Calculated properties

Interstitial Co in diamond cubic Si (space group Fd-3m) (charge +1, spin 1, about Td symmetry, nucleus: Si with 4 Si at 2.35 to 2.36 Å, 4.52 Å from the atom with the most spin, mean of 12 alike) was studied in DD-PBE0 on HSE06 geometries, where its atomic spin population (Voronoi partitioning) equals 0.009 electrons.

Within DFT-PBEsol, rutile TiO2 with 1 Ga for Ti and 1 P for Ti in 8 formula units (lowest arrangement found, stress-free, space group P1, the ideal rutile cell's axes a ≤ b) (remark: the same calculation in r2SCAN+rVV10 missed its lab check; functionals give different space groups; the cell is polar, so this may be a frozen ferroelectric's response; undoped rutile TiO2 comes out much too soft) is found to have a soft-mode frequency along the a axis of 83 1/cm, a soft-mode wavenumber along b of 83 1/cm, a frequency of the soft mode polarized along c of 133 1/cm, a soft-mode share of the a-axis lattice permittivity of 0.13, a fractional soft-mode contribution to ε_ion along b of 0.38 and a soft-mode dielectric strength normalised to the sum over all polar phonons (E ∥ c) of 0.37.

Within DFT (r2SCAN), an O atom (bonded to 1 In, 1 Ga and 1 Zn at 1.91 to 2.02 Å) in In-Ga-Zn oxide (amorphous, 1:3:2 metal atomic ratio) (defect-free quenched configuration #1) (remark: such values missed their lab check; a learned potential made the glass) is found to have a ¹⁷O quadrupolar coupling constant C_Q of 5.13 MHz and an EFG asymmetry parameter η of 0.36.

Within ωB97M-V with measured sublimation enthalpies and rev-vdW-DF2's formation energy of the solid, the reaction Mo(C6H6)2(g) + 2 SiH4(g) → MoSi2(s) + 2 C6H6(g) + 4 H2(g) (remark: this method missed its lab check) is found to have an enthalpy change of the reaction at 298 K of -3.88 eV.

The reaction O-[C3H9Si]* + Hf(NEtMe)4 → O-Hf(NEtMe)3* + [C3H9Si]NEtMe (Hf(NEtMe)4 = tetrakis(ethylmethylamido)hafnium) at a full inhibitor layer of (dimethylamino)trimethylsilane (bound by SiMe3(NMe2) + H* → SiC3H9* + C2H7N; 2.8 per nm²), less one molecule per cell, on amorphous SiO2 with 4.1 OH per nm² (1.45 nm² cell) was studied in rev-vdW-DF2//r²SCAN+rVV10 (remark: not checked against measurements; one patch of a glass that a learned potential made; other bonds change too; the slab has a lower form), where its net reaction energy with reactants and products at infinite separation equals -1.81 eV.

Within transition-state theory on r²SCAN+rVV10 with PBEsol's prefactor, Rh/Rh(111), single adatom at a B-type step with alternating Rh and Ni edge atoms (remark: this method missed its lab check on barriers; functionals disagree on its spin; the slab's magnetism may be an artefact; the added element's arrangement is assumed) is found to have a rate constant k(25 °C) per path for descent of the step by hopping of 2.0 s⁻¹, a rate constant k(100 °C) per path for descent of the step by hopping of 500 s⁻¹, a rate constant k(250 °C) per path for descent of the step by hopping of 280000 s⁻¹ and a rate constant k(400 °C) per path for descent of the step by hopping of 9.2e+06 s⁻¹.

CHC(O)CFO adsorbed on the Cu(111) surface was studied in rev-vdW-DF2, where its minimum adsorbate–surface C–Cu distance equals 2.03 angstrom, its minimum adsorbate–surface O–Cu distance equals 1.97 angstrom, its internal C-H bond length of the adsorbate equals 1.10 angstrom, its largest C-C bond length inside the adsorbate equals 1.52 angstrom, its longest C–O bond in the adsorbed species equals 1.28 angstrom and its internal C-F bond length of the adsorbate equals 1.35 angstrom.

the gas-phase dissociative ionization e⁻ + ZnEt(vinyl) → Zn(vinyl) + C2H5⁺ + 2 e⁻ was studied in ωB97M-V//ωB97X-D3(BJ) (remark: not checked against measurements), where its thermochemical threshold at 0 K equals 10.90 eV.

the gas-phase dissociation Pt(CO)2(SMe2) → Pt(CO)(SMe2) + CO was studied in r²SCAN-D4//ωB97X-D3(BJ) (remark: not checked against measurements), where its bond dissociation energy D_0 equals 1.17 eV.

Within ωB97M-V/SMD//B3LYP-D4, the second transition state in the aqueous cleavage of the Si-Si bond of SiH2(OH)-SiH2CH3 (a cluster model of carbon-doped silicon) by HF (3 further explicit waters, etchant at 1 mol/L, associative path; at this point: Si-Si breaks and H transfer) is found to have a Si-Si WBO (bond to leaving group) of 0.31, a partial charge on the central Si from IAO population analysis of 1.32 e and an IAO charge q(Si) of the leaving atom of 0.12 e.

A Hf atom (bonded to 3 N and 5 C, and to 2 O of the surface) of intact adsorbed HfCp(NMe2)3 on bare monoclinic-phase ZrO2 (-111) substrate (coverage = 0.75/nm2) was studied in HSE06 ΔSCF on r²SCAN+rVV10 geometries (remark: not checked against measurements; less sure for a transition metal in a compound), where its Hf 4f7/2 binding energy shift with respect to Hf coordinated by 3 N and 5 C in gas-phase CpHf(NMe2)3 equals 0.67 eV.

*SiH3 → *SiH2 + *H over Ru(10-11) was studied in harmonic transition-state theory on RPBE//rev-vdW-DF2, where its log10 of the reverse rate constant in s⁻¹ at 300 °C, per site at unit coverages equals 10.9.

Within HSE06 on r²SCAN geometries, an In atom (bonded to 5 O at 2.08 to 2.17 Å) in low-density amorphous structure of InGaZnO4 at 5.24 grams per cubic centimetre (defect-free quenched configuration #1) (remark: such values missed their lab check, which had only other elements; a learned potential made the glass) is found to have a ¹¹⁵In NMR quadrupolar coupling parameter C_Q of -222 MHz.

Within r²SCAN + T-matrix and Boltzmann transport, Si incorporated on the P sublattice in zinc-blende aluminum monophosphide (N_defect = 1e20 cm^-3, charge state -1, free-carrier scattering omitted) (remark: this method missed its lab check on dopants that give free carriers; the defect's scattering is probably a little low; the change in the bonds probably reaches beyond the atoms calculated) is found to have a mean phonon-defect scattering rate at 1 THz (force-constant perturbation only) of 0.013 ns⁻¹, a mean phonon-defect scattering rate at 1.5 THz (force-constant perturbation only) of 0.074 ns⁻¹, a mean phonon-defect scattering rate at 2 THz (force-constant perturbation only) of 0.27 ns⁻¹, a mean phonon-defect scattering rate at 3 THz (force-constant perturbation only) of 2.8 ns⁻¹, a mean phonon-defect scattering rate at 4 THz (force-constant perturbation only) of 25 ns⁻¹ and a mean phonon-defect scattering rate at 6 THz (force-constant perturbation only) of 30 ns⁻¹.

Within r²SCAN-D4//ωB97X-D3(BJ), the gas-phase protolysis MoCl5 + CH3CH(CH3)OH → Mo(CH3CH(CH3)O)Cl4 + HCl (remark: the same calculation in ωB97M-V missed its lab check on transition metals' reaction enthalpies) is found to have an enthalpy change from reactants to products at 298 K of -52.5 kJ/mol.

Within CCSD(T)//ωB97X-D3(BJ), dissociative electron attachment to gas-phase RuCl(CO) producing RuCl⁻ and CO (remark: not checked against measurements; a ground state's spin is unsure) is found to have a thermochemical threshold at 0 K of 0.35 eV.

The reaction Ru(C6H6)(chd) → C12H13Ru* + H* (by C-H scission, and then H2O leaves to the gas, taking the surface's OH with it; Ru(C6H6)(chd) = (benzene)(1,3-cyclohexadiene)ruthenium) on Cu2O(100) surface bearing 5.6 bridging OH groups per nm², representing the native oxide of copper (slab cell with a surface area of 1.43 nm²) was studied in r²SCAN+rVV10, where its H–O separation at the saddle point for the bond that forms equals 1.40 angstrom, its C–Cu separation at the saddle point for the bond that forms equals 1.97 angstrom, its C–H separation at the saddle point for the bond that breaks equals 1.29 angstrom, its lower bound on the imaginary frequency of the transition state equals 562 1/cm and its ΔZPE‡ relative to the separated reactants equals -0.17 eV.

A neutral Ga atom on In's site in H-covered 2×2 InP(001) surface (1 H/dimer, cell area 1.39 nm²) was studied in r²SCAN+rVV10 (remark: this method missed its lab check), where its segregation energy from the tenth atomic layer to the second atomic layer (negative if favourable) equals 0.04 eV, its segregation energy from the tenth atomic layer to the fourth atomic layer (negative if favourable) equals -0.20 eV, its segregation energy from the tenth atomic layer to the sixth atomic layer (negative if favourable) equals 0.00 eV and its segregation energy from the tenth atomic layer to the eighth atomic layer (negative if favourable) equals -0.06 eV.

CO* → C* + O* on CO-precovered Mo(110) (12.5 CO/nm²) (lateral cell area: 1.12 nm²) was studied in harmonic transition-state theory on RPBE//rev-vdW-DF2 (remark: the barrier may be too high, as the path starts above the reactants' lowest state), where its log10 of the forward rate coefficient in s⁻¹ at 200 °C equals -7.4, its log10 of the forward rate coefficient in s⁻¹ at 300 °C equals -3.9, its log10 of the forward rate coefficient in s⁻¹ at 400 °C equals -1.5, its log10 of the reverse rate constant in s⁻¹ at 300 °C, per site at unit coverages equals -5.6 and its log10 of the reactive sticking coefficient at 300 °C, neglecting site blocking by the layer equals -21.3.

lone rhenium adatom on suspended monolayer 1H-MoS2 with one Mo vacancy and its entire first S coordination shell of six atoms also vacant (in its adsorbed configuration) was studied in r²SCAN+rVV10, where its electrons lost by Re according to Bader charge analysis equals -0.01 e, its Hirshfeld spin moment of Re equals 0.56 μB, its net magnetic moment (spin) equals 1 μB, its shortest rhenium–sulfur distance equals 2.25 angstrom and its shortest rhenium–molybdenum distance equals 2.60 angstrom.

The removal of one surface atom as GaCl3(g) on initially unpassivated GaAs(110) with chlorine adsorbed to an areal density of 17.7 atoms/nm² (A = 1.35 nm² per surface cell) was studied in RPBE//r²SCAN+rVV10 (remark: not checked against measurements; a rebuilt layer, which a real surface needn't reach; an upper bound), where its ΔE_rem (minimum over sites found, any ligands supplied by the surface) equals -0.18 eV.

Within r²SCAN on HSE06 geometries, a complex of C incorporated on the Si sublattice and a N vacancy in β-trisilicon tetranitride (space group P6_3/m) (charge 0, spin 1/2, on the N site with 3 Si at a mean 1.73 Å, about Cs symmetry, nucleus: N with 1 C at 1.45 Å and 2 Si at 1.76 Å, 1.45 Å from the atom with the most spin) (remark: the sign means little, as η is near 1) is found to have a ¹⁴N NQCC of -3.20 MHz.

B(CH3)3 + SiH2Cl2 → BCl(CH3)2 + SiH2ClCH3 (gas-phase ligand exchange) was studied in ωB97X-D3(BJ), where its ΔS of reaction at 1 bar and 298 K equals 12.6 J/(mol K) and its change in zero-point energy on reaction equals 0.6 kJ/mol.

Within r²SCAN-D4/SMD//B3LYP-D4, aqueous-phase Si-C bond scission by acidic hydrolysis (H3O⁺) in the Si(OH)3-CH2SiH3 cluster model of SiC or SiCO (reactants plus 4 explicit H2O, etchant conc. 1 M, direct non-adduct route) (remark: this method missed its lab check; probably too high, as the hydronium must stay beside the bond) is found to have a ΔG(separated reactants → reactant complex) at 25 °C of 16.7 kJ/mol, a G(TS1) − G(separated reactants) for H transfer at 25 °C of 142.6 kJ/mol, a ΔG of the pre-cleavage intermediate measured from the separated reactants at 25 °C of 120.1 kJ/mol, a Gibbs energy of the second transition state relative to the separated reactants (Si-O forms, Si-C breaks and H transfer, 25 °C) of 137.5 kJ/mol and a G(product complex) − G(separated reactants) at 25 °C of -57.3 kJ/mol.